Simulation summary

When Ti3C2N (space group Immm) is calculated with r²SCAN, the ρa(300 K) is 13 μΩ cm, the ρb(300 K) is 12 μΩ cm and the c-axis resistivity at 300 K is 14 μΩ cm. We ran PBEsol on MnSn2 (space group I4/mcm) and found that its ρa(300 K) is 48 μΩ cm and its c-axis resistivity at 300 K is 92 μΩ cm. We ran r²SCAN on Cu6ZnGa (space group P-6m2) and found that its ρa(300 K) is 5.2 μΩ cm and its c-axis resistivity at 300 K is 3.5 μΩ cm. We ran PBEsol+SOC on TiOsP (space group P-62m) and found that its ρa(300 K) is 440 μΩ cm and its c-axis resistivity at 300 K is 86 μΩ cm. When Sc2MgIr4Ga (space group P4/mmm) is calculated with PBEsol+SOC, the ρa(300 K) is 8.1 μΩ cm and the c-axis resistivity at 300 K is 8.8 μΩ cm. We ran r²SCAN on Al5Si (space group Cmmm) and found that its ρa(300 K) is 4.7 μΩ cm, its ρb(300 K) is 5.1 μΩ cm and its c-axis resistivity at 300 K is 4.7 μΩ cm. When Mn2As (space group P4/nmm) is calculated with PBEsol, the ρa(300 K) is 130 μΩ cm and the c-axis resistivity at 300 K is 420 μΩ cm. When Zr5CSb3 (space group P63/mcm) is calculated with r²SCAN, the ρa(300 K) is 240 μΩ cm and the c-axis resistivity at 300 K is 95 μΩ cm. When La3Ga4Cl (space group I4/mcm) is calculated with r²SCAN, the ρa(300 K) is 55 μΩ cm and the c-axis resistivity at 300 K is 46 μΩ cm. We ran r²SCAN on Nb2AuSn (space group I4/mmm) and found that its ρa(300 K) is 10 μΩ cm and its c-axis resistivity at 300 K is 25 μΩ cm. When ZrSnTe (space group P4/nmm) is calculated with r²SCAN, the ρa(300 K) is 23 μΩ cm and the c-axis resistivity at 300 K is 220 μΩ cm. We ran r²SCAN on ScRuGe (space group P-62m) and found that its ρa(300 K) is 1100 μΩ cm and its c-axis resistivity at 300 K is 27 μΩ cm. We ran r²SCAN on LaCuIn (space group P-62m) and found that its ρa(300 K) is 93 μΩ cm and its c-axis resistivity at 300 K is 54 μΩ cm. When LaPt5 (space group P6/mmm) is calculated with r²SCAN, the ρa(300 K) is 31 μΩ cm and the c-axis resistivity at 300 K is 14 μΩ cm. We ran PBEsol+SOC on Sr2Sn2AsP (space group P4mm) and found that its ρa(300 K) is 30 μΩ cm and its c-axis resistivity at 300 K is 120 μΩ cm. When Sc4HfN4 (space group R-3m) is calculated with r²SCAN, the ρa(300 K) is 21 μΩ cm and the c-axis resistivity at 300 K is 100 μΩ cm.